Simulation summary

## RaBa (No. 221)
isotropic Eliashberg theory in r2SCAN results
superconducting temperature by isotropic Eliashberg theory in r2SCAN: 0.0 K

## RuIrB$_4$ (No. 25)
isotropic Eliashberg theory in r2SCAN results
superconducting temperature by isotropic Eliashberg theory in r2SCAN: 23.2 K

## LaCd$_3$ (No. 225)
isotropic Eliashberg theory in r2SCAN results
superconducting temperature by isotropic Eliashberg theory in r2SCAN: 0.2 K

## NbPd (No. 123)
isotropic Eliashberg theory in r2SCAN results
superconducting temperature by isotropic Eliashberg theory in r2SCAN: 2.1 K
measured: NbPd (CrFe type (tetragonal), P42/mnm): superconducting temperature 2 K

## D022-TiGa$_3$ (No. 139)
isotropic Eliashberg theory in r2SCAN results
superconducting temperature by isotropic Eliashberg theory in r2SCAN: 0.0 K

## Y$_3$Sc$_6$Tl$_2$PbC$_3$ (No. 123)
isotropic Eliashberg theory in r2SCAN results
superconducting temperature by isotropic Eliashberg theory in r2SCAN: 0.0 K

## Rh2BiAs (Pmn21)
isotropic Eliashberg theory in r2SCAN results
superconducting temperature by isotropic Eliashberg theory in r2SCAN: 1.3 K

## Tc$_2$RuC (No. 164)
isotropic Eliashberg theory in r2SCAN results
superconducting temperature by isotropic Eliashberg theory in r2SCAN: 2.1 K